Simulation summary

At the HSE06 on r2SCAN geometries level, As-substituted InGaZnO4 (R3m, 11.1% of the Zn sublattice, 1.4×10²¹ cm⁻³) (crystal with Ga and Zn in separate layers, periodic array of neutral dopants, at the undoped r2SCAN lattice, site symmetry 1, no spin-orbit coupling) (remark: not checked against measurements; another form is close in energy, and other methods may prefer it; the valence band edge is ill-defined) shows a computed ⟨EIB⟩ − EV of the lowest gap impurity band of 0.05 eV, a computed lower band edge of the lowest impurity band inside the band gap above the valence-band top of 0.02 eV, a computed upper band edge of the lowest dopant band within the bandgap, referenced to the VBM of 0.12 eV, an electron filling of the lowest impurity band in the bandgap of 100 %, an As weight of the lowest impurity band in the band gap of 0.0 % and an As neighbor projection of the lowest in-gap impurity band of 27 %.
At the TASK on r2SCAN geometries level, substitutionally Ce-doped Zn2SnO4 (P4122) (12.5% of Sn sites, 1.5×10²¹ cm⁻³) (periodic array of neutral dopants, at the undoped r2SCAN lattice, no spin-orbit coupling) (remark: not checked against measurements) shows a computed ⟨EIB⟩ − EV of the lowest gap impurity band of 2.43 eV, a computed lower band edge of the lowest impurity band inside the band gap above the valence-band top of 2.43 eV, a computed upper band edge of the lowest dopant band within the bandgap, referenced to the VBM of 2.43 eV, an electron filling of the lowest impurity band in the bandgap of 0.0 %, a Ce weight of the lowest impurity band in the band gap of 99 % and a Ce neighbor projection of the lowest in-gap impurity band of 0.0 %.
At the TASK on r2SCAN geometries level, In2O3:Se (Ia-3, 6.25% of In sites, [Se] = 1.9×10²¹ cm⁻³) (periodic array of neutral dopants, site beside 6 O, at the undoped r2SCAN lattice, site symmetry 1, no spin-orbit coupling) (remark: not checked against measurements; another form is close in energy, and other methods may prefer it) shows a computed ⟨EIB⟩ − EV of the lowest gap impurity band of 0.09 eV, a computed lower band edge of the lowest impurity band inside the band gap above the valence-band top of 0.05 eV, a computed upper band edge of the lowest dopant band within the bandgap, referenced to the VBM of 0.15 eV, an electron filling of the lowest impurity band in the bandgap of 100 %, a Se weight of the lowest impurity band in the band gap of 0.0 % and a Se neighbor projection of the lowest in-gap impurity band of 33 %.